First-principles data

We ran r2SCAN meta-GGA on tetragonal In₄Sc₂Ag₅Pd (space group I4mm, #107) and found that its density is 8.358 g/cm^3, its mean nearest-neighbour distance is 2.922 Å, its lattice constant a is 5.091 Å, its unit cell dimension c is 18.32 Å, its average distance between Pd and its 8 nearest neighbours is 2.929 Å and its average distance between Ag and its 8 nearest neighbours is 2.969 Å.

We ran DFT (PBEsol) on Mn substituting for V in HfTi3VN5 (space group R3m) (1 in 4) and found that its substitution energy is 1.93 eV.